With DD-PBE0 on HSE06 geometries, we obtain for the N–Na complex (N$_\text{O}$–Na$_\text{Mg}$) in periclase (magnesium oxide) (charge +3, spin 1/2, about C1 symmetry, nucleus: O with 5 Mg at 2.02 to 2.14 Å and 1 Na at 2.27 Å, 2.47 Å from the atom with the most spin) a ¹⁷O hyperfine coupling (A$_{xx}$ + A$_{yy}$ + A$_{zz}$)/3 of -14.1 MHz, an anisotropic ¹⁷O hyperfine coupling constant b (A∥ = a + 2b) of -10.5 MHz, a quadrupolar coupling constant χ of oxygen-17 of 1.24 MHz and a Voronoi spin population of the atom of 0.059 electrons.
With HSE06, we obtain for C on O's site next to Y on Al's site in α-Al2O3 [R-3c] (charge 0, spin 1, about C1 symmetry, nucleus: O with 4 Al at 1.85 to 1.99 Å, 2.63 Å from the atom with the most spin) a ¹⁷O hyperfine coupling (A$_{xx}$ + A$_{yy}$ + A$_{zz}$)/3 of -10.9 MHz, an anisotropic ¹⁷O hyperfine coupling constant b (A∥ = a + 2b) of -4.16 MHz, a quadrupolar coupling constant χ of oxygen-17 of 2.53 MHz, a quadrupolar asymmetry parameter η$_Q$ of 0.37, a Voronoi spin population of the atom of 0.048 electrons and a spin-up minus spin-down s occupation in the atom's PAW sphere of 0.003 electrons.